Simulation summary

Within HSE06, the (010) surface plane of Ge3Pt6Si (space group Amm2, #38) (3.5 Å thick film) is found to have a computed bandgap energy of 0.43 eV.
Within HSE06, a two-dimensional (2D) nanosheet of Cr2NbSe6 (space group C2/m, #12) (layer count 1) is found to have a computed bandgap energy of 0.00 eV.